Compound, Symmetry, System, Theory, Remark, N(E) within ~0.4 eV of EF [states/eV per atom]
Zr2CSn MAX phase, P63/mmc, "Sc substituting for Zr, 25% Sc", DFT (PBE), -, 0.369
Ru3Rh, "P-6m2, hexagonal", "neutral antisite Ru on the Rh sublattice (RuRh), 36-atom cell", r2SCAN meta-GGA, -, 0.841
Ti2CSn MAX phase, P63/mmc, "neutral H interstitial, 32-atom cell", DFT (PBE), -, 0.472
In2GaTe3, "P-3m1, trigonal", "neutral antisite Te on the In sublattice (TeIn), 24-atom cell", DFT (PBEsol), -, 0.433
HfTi5N6, "P2/m, monoclinic", "W replacing Ti (WTi) (site 3 of 3), 10% W", DFT-LDA, -, 0.378
CoAl3, "P4/mmm, tetragonal", "neutral vacancy on the Co sublattice (VCo), 32-atom cell", SCAN, -, 0.447
Zr2CS MAX phase, P63/mmc, "Se substituting for S, 1 in 8", r2SCAN meta-GGA, -, 0.230
pyrite-type SiP2, -, -, DFT (PBE), -, 0.132
Re3Ir, "I4/mmm, tetragonal", "neutral antisite Ir on the Re sublattice (IrRe) (site 1 of 2), 32-atom cell", r2SCAN meta-GGA, -, 0.739
ReTe2, Pa-3, -, DFT (PBEsol), doubtful, 0.994
B8 AlP, -, "Te replacing P (TeP), under -0.5% of biaxial strain in the (0001) plane, 1 in 36", PBE+D4, doubtful, 0.151
Ag, -, "neutral interstitial Ag (Ag_i), 27-atom cell", DFT (PBEsol), doubtful, 0.244